When a (103) slab of FeCo<sub>2</sub>Si<sub>6</sub> (I4/mmm) is calculated with r2SCAN, the work function Φ is 5.12 eV.

When a (10-10) slab of V<sub>2</sub>Mo (P-3m1) is calculated with r2SCAN, the work function Φ is 3.84 eV.

When a (10-14) slab of LuCu<sub>2</sub>Zn<sub>2</sub>P<sub>3</sub> (R-3m) is calculated with r2SCAN, the work function Φ is 3.76 eV.

We ran r2SCAN on the (100) surface of ThCoSb (F-43m) (no spin) and found that its work function Φ is 3.32 eV.

We ran LDA on a (112) slab of U<sub>8</sub>TiMo<sub>2</sub>Ru (Pmmm) and found that its work function Φ is 4.06 eV.

We ran r2SCAN on a (201) slab of Ti<sub>4</sub>N<sub>3</sub> (Cmmm) and found that its work function Φ is 3.00 eV.

When a (01-18) slab of Hf<sub>2</sub>Zr<sub>2</sub>CN<sub>3</sub> (R-3m) is calculated with r2SCAN, the work function Φ is 2.35 eV.

When CrB2 (P6/mmm) is measured, the work function is 3.2 eV (298 K). When a (10-10) slab of chromium diboride (P6<sub>3</sub>/mmc) (no spin) is calculated with r2SCAN, the work function Φ is 4.20 eV.

When a (010) slab of FePtSb<sub>6</sub> (C2/m) (no spin) is calculated with r2SCAN, the work function Φ is 4.58 eV.

When a (21-30) slab of NbZn<sub>2</sub> (P6<sub>3</sub>/mmc) is calculated with r2SCAN, the work function Φ is 4.25 eV.

When the (221) surface of NiIr3 (Pm-3m) is calculated with r2SCAN, the work function Φ is 5.06 eV.

We ran r2SCAN on the (01-11) surface of Nb3C2N (P-3m1) and found that its work function Φ is 3.79 eV.

We ran r2SCAN on a (312) slab of Mo<sub>6</sub>IrGe (Pm-3) and found that its work function Φ is 4.13 eV.

We ran r2SCAN on the (112) surface of KNbO2F (P4/mmm) and found that its work function Φ is 3.72 eV.

We ran r2SCAN on the (110) surface of MgCo (Fd-3m) and found that its work function Φ is 3.44 eV.

When the (100) surface of GeMo4Se8 (F-43m) is calculated with r²SCAN+rVV10, the work function Φ is 4.73 eV.

When a (10-10) slab of Au<sub>3</sub>Hg (P-3m1) is calculated with r2SCAN, the work function Φ is 4.78 eV.

We ran PBEsol on a (100) slab of BaAlGe<sub>3</sub> (I4mm) and found that its work function Φ is 3.48 eV.

When a (0001) slab of TlLa<sub>2</sub>I<sub>2</sub> (P-3m1) is calculated with r²SCAN+rVV10, the work function Φ is 4.08 eV.

We ran r²SCAN+rVV10 on a (211) slab of Ta<sub>2</sub>WSb (P4<sub>2</sub>/mmc) and found that its work function Φ is 4.07 eV.

When a (211) slab of CaAu<sub>4</sub>Zn<sub>2</sub> (I4/mmm) is calculated with r2SCAN, the work function Φ is 4.00 eV.

We ran r2SCAN on a (01-18) slab of Y<sub>3</sub>Ga<sub>4</sub>Se (R-3m) and found that its work function Φ is 3.77 eV.

We ran r2SCAN on a (113) slab of LaSnF (P4/nmm) and found that its work function Φ is 2.70 eV.

We ran r2SCAN on a (111) slab of Nb<sub>12</sub>Ge<sub>3</sub>Sb (Fm-3) and found that its work function Φ is 3.81 eV.

When the (0001) surface of KAu5Ga8 (P-3m1) is calculated with r2SCAN, the work function Φ is 1.37 eV.

We ran r2SCAN on a (001) slab of Pd<sub>7</sub>Au<sub>2</sub>O<sub>10</sub> (P-1) and found that its work function Φ is 6.39 eV.

We ran r2SCAN on a (110) slab of δ-NiIn (Pm-3m) (no spin) and found that its work function Φ is 4.55 eV.

When the (112) surface of MnNiAs (P4/nmm) is calculated with r2SCAN, the work function Φ is 4.49 eV.

When a (103) slab of MgSc<sub>2</sub>S<sub>3</sub> (Immm) is calculated with r²SCAN+rVV10, the work function Φ is 2.57 eV.

We ran r2SCAN on the (311) surface of Sc6Al2N (Fm-3m) and found that its work function Φ is 3.37 eV.

We ran r²SCAN+rVV10 on a (010) slab of K<sub>2</sub>Cu<sub>3</sub>Se<sub>3</sub> (Cmc2<sub>1</sub>) and found that its work function Φ is 4.18 eV.

When a (11-21) slab of ruthenium monoboride (P-6m2) is calculated with r2SCAN, the work function Φ is 4.48 eV.